Relaxed structures from a DFT study of these cases:
- an O vacancy with added 2 F near the interface of nitrided SiO2 on the polar faces of 4H-SiC
- an O vacancy near the interface of nitrided SiO2 on the polar faces of 4H-SiC

They can include metastable forms and reference structures, such as a clean host or a free molecule. Learned potentials proposed many of the starting structures, and made any amorphous part.

A periodic cell (C83F2H3N13O61Si122, charge +1, net moment 1 μB), relaxed in r2SCAN:
284
Lattice="11.0972 0 0 -0.4268 11.089 0 -0.4669 -0.38 26.8402" pbc="T T T"
C 7.991 0.706 0.542
C 2.032 2.062 0.71
C 3.328 7.299 0.689
C 0.231 7.948 0.669
C 10.136 2.94 0.801
C 6.348 6.565 0.794
N 5.015 1.386 0.919
C 1.23 5.062 0.857
N 8.391 8.798 0.886
N 5.418 9.573 0.874
N 2.463 10.259 0.938
N 10.555 10.978 0.895
N 7.108 3.619 0.96
N 4.205 4.292 0.955
N 9.264 5.834 1.007
Si 7.117 10.018 1.248
Si 9.736 1.14 1.302
Si 6.691 1.91 1.339
Si 3.765 2.596 1.344
Si 5.036 7.878 1.327
Si 2.014 8.559 1.31
Si 10.064 9.296 1.277
Si 1.588 0.332 1.354
Si 0.774 3.336 1.416
Si 8.789 4.142 1.423
Si 5.852 4.787 1.403
Si 2.961 5.523 1.41
Si 8.075 7.093 1.401
Si 4.15 10.769 1.354
Si -0.14 6.255 1.456
C 1.589 0.385 3.247
C 9.694 1.139 3.21
C 6.72 1.868 3.235
C 3.723 2.602 3.249
C 5.003 7.791 3.225
C 2.008 8.502 3.217
C 10.14 9.243 3.201
C 7.141 10.036 3.184
C 4.152 10.744 3.247
C 0.756 3.341 3.287
C 8.841 4.096 3.294
C 5.866 4.845 3.282
C 2.895 5.572 3.285
C -0.107 6.294 3.311
C 7.991 7.067 3.277
Si 8.849 10.494 3.838
Si 6.286 0.151 3.871
Si 3.297 0.882 3.883
Si 0.309 1.612 3.877
Si 8.416 2.361 3.881
Si 5.435 3.103 3.883
Si 2.463 3.838 3.902
Si 10.557 4.568 3.913
Si 7.566 5.338 3.911
Si 4.592 6.073 3.9
Si 1.603 6.794 3.898
Si 9.703 7.546 3.898
Si 6.713 8.31 3.864
Si 3.716 9.022 3.868
Si 0.733 9.746 3.863
C 8.847 10.485 5.748
C 6.285 0.145 5.776
C 3.3 0.882 5.781
C 0.309 1.613 5.772
C 8.421 2.357 5.777
C 5.442 3.103 5.778
C 2.457 3.842 5.79
C 10.558 4.575 5.796
C 7.566 5.332 5.796
C 4.59 6.069 5.79
C 1.598 6.798 5.792
C 9.698 7.543 5.788
C 6.706 8.29 5.772
C 3.718 9.014 5.775
C 0.737 9.742 5.766
Si 1.592 0.376 6.39
Si 9.7 1.115 6.386
Si 6.717 1.867 6.407
Si 3.738 2.608 6.402
Si 0.746 3.34 6.4
Si 8.844 4.089 6.399
Si 5.862 4.83 6.414
Si 2.886 5.569 6.409
Si -0.116 6.308 6.404
Si 7.99 7.055 6.413
Si 5.004 7.79 6.412
Si 2.017 8.518 6.418
Si 10.128 9.263 6.404
Si 7.14 10.005 6.401
Si 4.151 10.737 6.408
C 1.59 0.373 8.274
C 9.696 1.112 8.268
C 6.712 1.871 8.3
C 3.739 2.612 8.284
C 0.742 3.345 8.284
C 8.834 4.097 8.275
C 5.855 4.83 8.305
C 2.884 5.57 8.29
C -0.127 6.316 8.284
C 7.988 7.052 8.308
C 4.998 7.786 8.306
C 2.011 8.519 8.318
C 10.126 9.268 8.301
C 7.133 10.003 8.297
C 4.146 10.736 8.306
Si -0.109 -0.1 8.933
Si 7.994 0.635 8.933
Si 5.005 1.372 8.938
Si 2.042 2.085 8.886
Si 10.101 2.843 8.865
Si 7.14 3.599 8.934
Si 4.153 4.334 8.946
Si 1.172 5.101 8.89
Si 9.276 5.81 8.933
Si 6.28 6.553 8.943
Si 8.42 8.778 8.939
Si 5.428 9.501 8.945
Si 3.296 7.285 8.956
Si 0.299 8.027 8.952
Si 2.438 10.241 8.953
C 2.048 2.076 10.748
C 10.088 2.844 10.716
C -0.107 -0.089 10.839
C 7.991 0.642 10.829
C 4.995 1.375 10.831
C 7.142 3.607 10.828
C 1.168 5.116 10.751
C 9.274 5.809 10.834
C 6.278 6.554 10.838
C 8.418 8.788 10.832
C 5.417 9.492 10.844
C 4.15 4.338 10.853
C 3.283 7.28 10.862
C 0.281 8.026 10.86
C 2.426 10.238 10.863
Si 0.731 3.347 11.158
Si 9.709 1.155 11.445
Si 6.701 1.885 11.448
Si 8.866 4.075 11.448
Si 7.99 7.058 11.444
Si 1.589 0.404 11.51
Si 3.705 2.612 11.468
Si 5.865 4.833 11.485
Si 2.845 5.551 11.497
Si -0.122 6.287 11.498
Si 4.986 7.762 11.501
Si 1.983 8.506 11.495
Si 10.118 9.291 11.486
Si 7.121 10.009 11.462
Si 4.14 10.736 11.468
C 0.736 3.334 12.881
C 9.727 1.178 13.342
C 6.687 1.892 13.312
C 7.999 7.066 13.305
C 7.113 10.016 13.345
C 3.691 2.62 13.371
C 8.903 4.057 13.366
C 5.905 4.84 13.393
C 2.826 5.511 13.43
C -0.127 6.26 13.447
C 4.969 7.731 13.419
C 1.968 8.493 13.375
C 10.113 9.32 13.392
C 4.139 10.719 13.352
C 1.592 0.422 13.494
Si 0.358 1.848 13.911
Si 8.405 2.366 13.943
Si 2.213 3.746 13.901
Si -0.372 4.392 13.918
Si 7.66 5.341 13.936
Si 3.681 8.992 13.941
Si 6.256 0.168 13.954
Si 3.333 0.896 14.009
Si 5.424 3.137 14.001
Si 9.673 7.593 13.974
Si 6.698 8.272 13.983
Si 8.804 10.562 13.96
Si 4.551 5.971 14.066
Si 1.566 6.742 14.094
Si 0.716 9.75 14.087
C 0.738 3.308 15.206
O 7.934 5.467 15.548
H 6.707 8.265 15.463
O 3.636 0.976 15.627
O 8.388 2.194 15.579
O 3.48 8.952 15.561
O 8.553 10.746 15.592
N 6.301 0.413 15.69
O 4.55 5.683 15.7
N 9.488 7.791 15.68
N 5.381 3.111 15.755
N 0.731 9.434 15.829
N 1.63 6.802 15.863
Si 7.919 0.757 16.216
Si 5.057 1.467 16.293
H 0.725 3.282 16.294
Si 2.131 8.442 16.313
Si 8.969 6.333 16.449
Si 5.008 4.501 16.747
O 10.346 5.456 16.683
Si -0.633 8.788 16.716
Si 0.601 6.258 17.177
O 6.105 5.186 17.733
O 0.026 7.688 17.723
O 7.891 0.866 17.792
O 3.897 3.92 17.815
O 8.207 6.774 17.771
O 2.599 8.407 17.833
O 9.744 9.692 17.845
O 4.892 1.502 17.9
O 1.144 5.648 18.595
Si 6.855 6.363 18.554
Si 3.971 2.573 18.732
O 5.944 7.695 18.711
O 0.253 0.654 18.839
O 2.488 1.977 18.939
Si 9.988 10.473 19.239
Si 7.599 0.395 19.307
Si 2.454 8.845 19.372
O 2.045 10.409 19.354
O 6.005 10.352 19.364
Si 1.703 0.732 19.565
O 8.98 -0.241 19.808
Si 5.517 8.843 19.778
O 7.409 5.83 19.967
Si 0.652 6.367 20.012
O 3.925 8.783 20.022
O 10.111 6.206 20.083
O 1.408 7.824 20.088
O 7.402 1.756 20.153
O 4.626 2.761 20.178
O -0.395 9.808 20.574
Si 8.782 5.556 20.785
O 8.858 3.929 20.958
O 1.421 0.854 21.17
O 6.207 8.441 21.177
Si 7.859 2.721 21.388
O 1.136 5.626 21.368
Si 5.064 2.53 21.707
Si 0.201 10.675 21.837
O 6.454 3.341 21.944
O 5.431 0.999 22.122
F 4.437 5.724 22.171
O 8.614 6.255 22.225
O 7.599 10.4 22.177
O 8.601 1.831 22.527
Si 6.595 9.196 22.536
O 3.819 2.907 22.652
O 10.52 0.07 22.775
O 1.249 9.901 22.806
Si 8.959 0.324 23.007
Si 1.2 5.717 22.971
O 5.308 9.797 23.295
Si 5.269 0.223 23.535
O 1.725 4.286 23.481
Si 7.761 6.631 23.53
O 2.174 6.886 23.489
O 7.301 8.161 23.513
O 6.517 5.621 23.66
Si 4.938 5.802 23.678
O -0.196 6.044 23.702
O 3.71 0.218 23.886
Si 3.089 3.565 23.922
Si 2.036 10.337 24.162
O 4.539 7.249 24.291
O 4.169 4.633 24.499
O 8.619 0.004 24.579
Si 2.999 7.499 24.721
O 6.13 0.878 24.769
O 8.628 6.546 24.874
O 2.596 9.034 24.921
O 1.502 0.096 25.146
O 2.617 2.519 25.061
Si 10.114 6.027 25.105
O -0.073 2.125 25.208
O 8.258 2.365 25.358
Si 7.59 0.864 25.5
O 9.972 4.453 25.494
Si 1.408 1.626 25.674
Si 9.727 2.892 25.819
O 2.713 6.697 26.11
O -0.232 7.113 26.105
F 5.975 6.124 26.216
H 0.806 4.683 26.607

A periodic cell (C83F2H3N13O61Si122, charge -1, net moment 1 μB), relaxed in r2SCAN:
284
Lattice="11.0972 0 0 -0.4268 11.089 0 -0.4669 -0.38 26.8402" pbc="T T T"
C 7.988 0.698 0.549
C 2.026 2.056 0.719
C 3.327 7.294 0.706
C 0.229 7.944 0.685
C 10.132 2.938 0.809
C 6.345 6.563 0.805
N 5.011 1.384 0.922
C 1.226 5.057 0.865
N 8.386 8.796 0.892
N 5.41 9.566 0.874
N 2.458 10.252 0.941
N 10.55 10.972 0.904
N 7.1 3.615 0.961
N 4.199 4.289 0.962
N 9.261 5.828 1.008
Si 9.728 1.141 1.317
Si 5.031 7.874 1.341
Si 2.012 8.55 1.327
Si 10.06 9.289 1.295
Si 7.107 10.016 1.261
Si 1.583 0.323 1.373
Si 6.693 1.903 1.358
Si 3.761 2.591 1.36
Si 0.767 3.333 1.428
Si 8.784 4.13 1.441
Si 5.849 4.784 1.414
Si 2.954 5.521 1.425
Si 8.073 7.091 1.414
Si 4.149 10.764 1.372
Si -0.144 6.248 1.474
C 9.689 1.133 3.22
C 6.715 1.865 3.247
C 5 7.787 3.236
C 2.004 8.499 3.229
C 10.136 9.237 3.21
C 7.138 10.034 3.192
C 1.587 0.381 3.256
C 3.718 2.598 3.256
C 0.752 3.335 3.296
C 8.837 4.092 3.305
C 5.864 4.841 3.288
C 2.891 5.568 3.295
C -0.111 6.29 3.323
C 7.985 7.062 3.284
C 4.151 10.739 3.258
Si 8.852 10.486 3.849
Si 6.284 0.148 3.875
Si 3.296 0.875 3.889
Si 0.307 1.601 3.887
Si 8.414 2.356 3.881
Si 5.434 3.098 3.892
Si 2.462 3.833 3.911
Si 10.552 4.565 3.921
Si 7.565 5.333 3.918
Si 4.591 6.066 3.909
Si 1.6 6.79 3.902
Si 9.698 7.54 3.905
Si 6.714 8.304 3.873
Si 3.713 9.017 3.874
Si 0.73 9.741 3.872
C 6.288 0.139 5.784
C 3.302 0.876 5.789
C 0.312 1.608 5.781
C 8.424 2.351 5.783
C 5.443 3.097 5.787
C 2.458 3.836 5.798
C 10.56 4.569 5.804
C 7.567 5.325 5.804
C 4.591 6.064 5.798
C 1.599 6.792 5.799
C 9.7 7.537 5.796
C 6.708 8.284 5.78
C 3.72 9.007 5.783
C 0.739 9.736 5.775
C 8.849 10.48 5.759
Si 1.592 0.371 6.396
Si 9.701 1.111 6.392
Si 6.718 1.862 6.41
Si 3.738 2.603 6.408
Si 0.746 3.336 6.407
Si 8.843 4.084 6.403
Si 5.862 4.825 6.42
Si 2.886 5.564 6.414
Si -0.117 6.304 6.409
Si 7.99 7.05 6.418
Si 5.005 7.786 6.417
Si 2.017 8.514 6.421
Si 10.128 9.259 6.41
Si 7.141 10 6.406
Si 4.152 10.733 6.412
C 1.591 0.367 8.282
C 9.697 1.107 8.278
C 6.713 1.865 8.307
C 3.74 2.606 8.292
C 0.743 3.339 8.294
C 8.835 4.09 8.282
C 5.856 4.823 8.313
C 2.884 5.565 8.299
C -0.125 6.31 8.291
C 7.989 7.046 8.316
C 5 7.78 8.314
C 2.012 8.513 8.324
C 10.127 9.262 8.309
C 7.134 9.997 8.306
C 4.147 10.729 8.313
Si -0.11 -0.104 8.935
Si 7.993 0.631 8.935
Si 5.005 1.369 8.938
Si 2.04 2.082 8.889
Si 10.101 2.84 8.87
Si 7.138 3.595 8.935
Si 4.151 4.329 8.948
Si 1.17 5.096 8.894
Si 9.275 5.806 8.933
Si 6.279 6.549 8.945
Si 8.419 8.774 8.941
Si 5.427 9.498 8.947
Si 3.295 7.282 8.958
Si 0.298 8.024 8.953
Si 2.436 10.237 8.953
C 10.091 2.839 10.724
C -0.106 -0.095 10.846
C 7.992 0.635 10.835
C 4.998 1.369 10.837
C 2.047 2.072 10.754
C 7.142 3.6 10.834
C 1.168 5.108 10.76
C 9.275 5.803 10.84
C 6.279 6.548 10.845
C 8.418 8.781 10.839
C 4.15 4.331 10.86
C 3.284 7.273 10.868
C 0.283 8.021 10.865
C 5.418 9.487 10.851
C 2.427 10.23 10.868
Si 0.736 3.337 11.162
Si 9.712 1.147 11.443
Si 6.705 1.875 11.444
Si 8.869 4.065 11.445
Si 7.994 7.049 11.442
Si 1.595 0.397 11.505
Si 3.708 2.601 11.465
Si 5.869 4.824 11.48
Si 2.847 5.544 11.494
Si -0.117 6.279 11.494
Si 4.989 7.755 11.497
Si 1.988 8.497 11.492
Si 10.122 9.282 11.482
Si 7.124 10.002 11.458
Si 4.143 10.728 11.465
C 0.737 3.328 12.889
C 9.728 1.172 13.346
C 6.687 1.885 13.316
C 8 7.059 13.31
C 7.115 10.009 13.349
C 3.691 2.612 13.376
C 8.903 4.052 13.371
C 5.905 4.832 13.398
C 2.828 5.505 13.435
C 4.971 7.724 13.424
C 1.969 8.488 13.382
C 10.114 9.313 13.397
C 4.14 10.711 13.358
C 1.594 0.417 13.499
C -0.127 6.254 13.453
Si 6.258 0.159 13.946
Si 0.361 1.837 13.914
Si 8.408 2.359 13.935
Si 2.219 3.737 13.902
Si -0.371 4.384 13.913
Si 7.661 5.332 13.932
Si 3.685 8.984 13.937
Si 3.335 0.888 14.002
Si 5.425 3.128 13.992
Si 9.677 7.584 13.966
Si 6.701 8.264 13.979
Si 8.808 10.555 13.957
Si 4.554 5.964 14.06
Si 1.568 6.733 14.086
Si 0.719 9.747 14.08
C 0.74 3.301 15.21
H 6.712 8.258 15.46
O 3.635 0.967 15.63
O 8.387 2.189 15.579
O 7.933 5.458 15.553
O 3.486 8.942 15.565
O 8.554 10.737 15.597
N 6.302 0.404 15.693
O 4.556 5.682 15.705
N 9.496 7.78 15.682
N 5.382 3.102 15.757
N 0.733 9.431 15.835
N 1.628 6.796 15.87
Si 7.919 0.752 16.205
Si 5.057 1.459 16.284
H 0.726 3.277 16.3
Si 2.132 8.436 16.304
Si 8.97 6.326 16.444
Si 5.009 4.493 16.736
O 10.342 5.449 16.709
Si -0.629 8.779 16.711
Si 0.601 6.256 17.178
O 6.102 5.173 17.739
O 0.025 7.685 17.733
O 7.897 0.862 17.787
O 3.9 3.916 17.818
O 8.205 6.769 17.77
O 2.594 8.413 17.832
O 9.744 9.681 17.847
O 4.892 1.494 17.898
Si 6.855 6.354 18.546
O 1.144 5.65 18.604
Si 3.974 2.567 18.725
O 5.943 7.687 18.71
O 0.256 0.647 18.833
O 2.489 1.976 18.941
Si 9.989 10.467 19.234
Si 7.603 0.394 19.297
Si 2.454 8.844 19.368
O 6.011 10.346 19.361
O 2.051 10.411 19.369
Si 1.702 0.732 19.565
O 8.984 -0.237 19.807
Si 5.52 8.838 19.773
O 7.406 5.827 19.964
Si 0.65 6.371 20.014
O 3.928 8.781 20.018
O 7.4 1.753 20.147
O 10.106 6.207 20.087
O 1.41 7.827 20.094
O 4.623 2.752 20.178
O -0.395 9.809 20.573
Si 8.777 5.554 20.785
O 8.853 3.926 20.954
O 1.408 0.863 21.167
O 6.209 8.437 21.173
Si 7.855 2.715 21.385
O 1.127 5.635 21.375
Si 5.059 2.526 21.709
Si 0.197 10.679 21.838
O 6.45 3.339 21.937
O 5.435 0.998 22.124
F 4.436 5.716 22.173
O 8.605 6.249 22.224
O 7.599 10.395 22.174
O 8.596 1.824 22.52
Si 6.594 9.192 22.536
O 3.815 2.904 22.652
O 10.511 0.068 22.771
O 1.25 9.909 22.8
Si 8.951 0.321 23.016
Si 1.192 5.72 22.983
O 5.303 9.794 23.284
Si 5.273 0.222 23.541
O 1.723 4.283 23.47
Si 7.757 6.622 23.537
O 2.17 6.885 23.495
O 7.296 8.153 23.509
O 6.511 5.615 23.658
Si 4.931 5.799 23.685
O -0.204 6.04 23.711
O 3.711 0.221 23.876
Si 3.08 3.558 23.926
Si 2.036 10.343 24.163
O 4.533 7.248 24.284
O 4.162 4.626 24.497
O 8.61 -0.009 24.578
Si 2.995 7.497 24.735
O 6.138 0.87 24.767
O 8.625 6.539 24.873
O 2.604 9.038 24.904
O 1.498 0.099 25.136
O 2.603 2.511 25.054
Si 10.11 6.018 25.126
O -0.079 2.115 25.206
O 8.263 2.35 25.353
Si 7.593 0.852 25.526
O 9.965 4.439 25.482
Si 1.398 1.622 25.695
Si 9.726 2.882 25.839
O 2.708 6.701 26.114
O -0.239 7.109 26.109
F 5.963 6.124 26.219
H 0.803 4.679 26.614

A periodic cell (C83F2H3N13O61Si122, charge -2), relaxed in r2SCAN:
284
Lattice="11.0972 0 0 -0.4268 11.089 0 -0.4669 -0.38 26.8402" pbc="T T T"
C 7.98 0.693 0.545
C 6.275 6.515 0.595
C 2.008 2.025 0.748
C 3.256 7.282 0.718
C 0.191 7.931 0.702
C 10.128 2.927 0.797
N 4.992 1.357 0.941
C 1.2 5.037 0.869
N 8.35 8.773 0.865
N 5.394 9.559 0.881
N 10.529 10.949 0.905
N 7.094 3.567 1.029
N 4.177 4.259 0.991
N 9.226 5.792 0.988
N 2.434 10.225 0.958
Si 5.03 7.812 1.214
Si 7.087 9.999 1.232
Si 9.717 1.123 1.296
Si 5.847 4.8 1.343
Si 7.963 7.031 1.275
Si 10.019 9.265 1.29
Si 1.561 0.299 1.368
Si 6.672 1.881 1.355
Si 3.745 2.571 1.363
Si 0.754 3.31 1.429
Si 8.764 4.107 1.419
Si 2.935 5.498 1.413
Si 1.978 8.529 1.355
Si 4.129 10.735 1.36
Si -0.187 6.227 1.454
C 9.672 1.121 3.215
C 7.948 7.038 3.215
C 4.966 7.768 3.181
C 10.102 9.225 3.211
C 7.115 10.017 3.18
C 1.56 0.358 3.265
C 6.695 1.836 3.254
C 3.699 2.576 3.268
C 0.733 3.32 3.302
C 8.822 4.073 3.299
C 5.841 4.826 3.261
C 2.864 5.551 3.293
C -0.141 6.27 3.313
C 1.967 8.488 3.252
C 4.124 10.719 3.257
Si 6.677 8.277 3.823
Si 8.818 10.474 3.835
Si 6.261 0.123 3.873
Si 3.273 0.855 3.89
Si 0.286 1.591 3.882
Si 8.393 2.341 3.881
Si 5.416 3.09 3.874
Si 2.442 3.818 3.907
Si 10.531 4.547 3.916
Si 7.535 5.321 3.885
Si 4.574 6.057 3.877
Si 1.571 6.772 3.899
Si 9.653 7.518 3.868
Si 3.696 8.989 3.855
Si 0.699 9.722 3.877
C 6.263 0.125 5.783
C 3.278 0.862 5.792
C 0.288 1.596 5.782
C 8.401 2.34 5.783
C 5.422 3.087 5.779
C 2.436 3.824 5.799
C 10.537 4.558 5.803
C 7.544 5.315 5.786
C 4.568 6.053 5.783
C 1.572 6.778 5.798
C 9.668 7.524 5.776
C 6.683 8.27 5.755
C 3.697 8.993 5.775
C 0.71 9.725 5.78
C 8.822 10.47 5.753
Si 1.569 0.359 6.394
Si 9.677 1.099 6.387
Si 6.694 1.851 6.403
Si 3.719 2.592 6.401
Si 0.725 3.326 6.402
Si 8.819 4.076 6.393
Si 5.841 4.817 6.404
Si 2.866 5.554 6.404
Si -0.144 6.295 6.397
Si 7.963 7.039 6.399
Si 4.984 7.772 6.401
Si 1.995 8.502 6.413
Si 10.1 9.244 6.398
Si 7.115 9.984 6.392
Si 4.129 10.716 6.406
C 1.576 0.358 8.281
C 9.681 1.097 8.273
C 6.697 1.855 8.302
C 3.726 2.597 8.288
C 0.728 3.33 8.29
C 8.818 4.082 8.275
C 5.84 4.815 8.304
C 2.87 5.556 8.292
C -0.143 6.303 8.284
C 7.972 7.037 8.305
C 4.985 7.769 8.305
C 1.997 8.503 8.321
C 10.108 9.251 8.302
C 7.118 9.985 8.297
C 4.131 10.719 8.311
Si -0.125 -0.113 8.929
Si 7.977 0.621 8.927
Si 4.989 1.36 8.934
Si 2.028 2.073 8.885
Si 10.085 2.832 8.863
Si 7.122 3.587 8.929
Si 4.138 4.322 8.943
Si 1.156 5.09 8.886
Si 9.259 5.799 8.926
Si 6.265 6.54 8.938
Si 0.283 8.015 8.947
Si 8.403 8.764 8.934
Si 5.413 9.487 8.941
Si 3.282 7.272 8.951
Si 2.422 10.228 8.951
C 10.082 2.832 10.716
C -0.114 -0.101 10.839
C 7.983 0.629 10.83
C 4.988 1.363 10.834
C 2.041 2.066 10.75
C 7.133 3.594 10.829
C 1.162 5.104 10.753
C 9.268 5.798 10.835
C 6.273 6.541 10.84
C 8.41 8.775 10.834
C 5.41 9.479 10.847
C 4.144 4.326 10.859
C 3.277 7.266 10.864
C 0.275 8.014 10.862
C 2.419 10.224 10.867
Si 0.728 3.332 11.155
Si 9.704 1.14 11.437
Si 6.695 1.87 11.444
Si 8.861 4.061 11.439
Si 7.988 7.045 11.441
Si 1.586 0.391 11.502
Si 3.702 2.598 11.466
Si 5.863 4.819 11.485
Si 2.842 5.538 11.496
Si -0.123 6.274 11.493
Si 4.984 7.747 11.496
Si 1.982 8.49 11.491
Si 10.115 9.278 11.479
Si 7.115 9.996 11.457
Si 4.137 10.723 11.464
C 0.734 3.328 12.881
C 9.724 1.169 13.336
C 6.682 1.884 13.312
C 8.002 7.059 13.307
C 7.109 10.008 13.345
C 3.69 2.612 13.377
C 8.901 4.048 13.36
C 5.909 4.833 13.403
C 2.825 5.502 13.441
C 4.969 7.719 13.42
C 1.97 8.482 13.376
C 10.114 9.315 13.39
C 4.137 10.711 13.355
C 1.593 0.417 13.494
C -0.126 6.252 13.453
Si 0.357 1.837 13.903
Si 8.404 2.357 13.931
Si 2.213 3.734 13.899
Si -0.375 4.382 13.91
Si 7.67 5.333 13.938
Si 3.686 8.982 13.934
Si 6.255 0.162 13.957
Si 3.337 0.889 14.013
Si 5.425 3.131 14.008
Si 9.681 7.587 13.969
Si 6.7 8.263 13.978
Si 8.802 10.554 13.955
Si 4.554 5.959 14.076
Si 1.569 6.732 14.109
Si 0.724 9.743 14.077
C 0.732 3.296 15.203
O 7.988 5.46 15.547
H 6.713 8.256 15.458
O 3.641 0.974 15.633
O 8.39 2.193 15.568
O 3.498 8.942 15.557
O 8.547 10.744 15.588
N 6.299 0.415 15.694
O 4.556 5.675 15.713
N 9.525 7.791 15.677
N 5.384 3.113 15.765
N 0.756 9.437 15.819
N 1.643 6.802 15.889
Si 7.918 0.761 16.216
Si 5.056 1.473 16.315
H 0.717 3.27 16.292
Si 2.15 8.447 16.317
Si 9.008 6.34 16.453
O 10.378 5.465 16.734
Si -0.602 8.799 16.711
Si 5.038 4.506 16.775
Si 0.627 6.277 17.234
O 6.16 5.226 17.709
O 0.046 7.715 17.738
O 7.908 0.893 17.785
O 8.239 6.822 17.753
O 2.617 8.45 17.837
O 9.809 9.739 17.823
O 4.911 1.509 17.916
O 3.979 3.93 17.883
Si 6.909 6.384 18.563
O 1.163 5.696 18.665
O 6.007 7.721 18.731
O 0.318 0.684 18.846
Si 4.052 2.584 18.835
O 2.533 2.026 18.967
Si 10.053 10.501 19.235
Si 7.653 0.444 19.322
Si 2.511 8.896 19.381
O 6.055 10.399 19.364
O 2.109 10.459 19.368
Si 1.76 0.779 19.596
O 9.03 -0.243 19.759
Si 5.585 8.887 19.789
O 7.512 5.826 19.934
O 3.989 8.815 20.003
O 7.556 1.819 20.141
Si 0.728 6.422 20.111
O 1.464 7.891 20.105
O 10.189 6.298 20.233
O 4.692 2.649 20.269
O -0.345 9.839 20.576
Si 8.838 5.565 20.836
O 9.056 3.951 20.903
O 1.45 0.879 21.193
O 6.286 8.505 21.18
Si 8.005 2.779 21.386
O 1.301 5.732 21.452
F 4.589 4.623 21.577
Si 5.14 3.07 21.838
O 6.725 3.555 21.935
Si 0.257 10.683 21.862
O 7.676 10.519 22.097
O 5.617 1.365 22.169
O 8.488 6.186 22.274
O 8.783 1.9 22.517
Si 6.671 9.329 22.512
O 10.584 0.044 22.824
O 1.314 9.898 22.805
Si 9.027 0.38 23.005
Si 1.471 5.813 23.062
O 4.22 2.966 23.224
O 5.378 9.997 23.184
Si 5.327 0.457 23.44
O 2.55 6.929 23.527
O 7.467 8.334 23.466
O 1.969 4.374 23.554
Si 7.691 6.738 23.565
O 3.75 0.306 23.736
O 0.044 6.156 23.772
O 6.309 6.041 23.906
Si 2.158 10.38 24.127
Si 3.291 3.741 24.251
O 8.608 0.033 24.551
O 6.114 0.916 24.83
O 8.7 6.589 24.812
Si 3.154 7.536 24.905
O 2.767 9.108 24.89
O 1.618 0.14 25.123
O 4.089 4.877 25.065
Si 10.179 6.061 25.07
O -0.046 2.116 25.228
O 4.705 7.31 25.234
O 2.627 2.636 25.26
Si 5.481 5.757 25.327
O 8.295 2.368 25.355
O 10.018 4.469 25.43
Si 7.584 0.888 25.495
F 6.429 4.438 25.614
Si 1.445 1.643 25.706
Si 9.752 2.913 25.807
O -0.298 7.145 26.145
O 2.367 6.837 26.17
H 0.779 4.656 26.619
